Computed values

crystal, symmetry, system, theory, calculated electronic band gap [eV]
Sc₄AsSe₃, Cmmm, +1% biaxial strain in the (001) plane, vdW-DF2, 0.0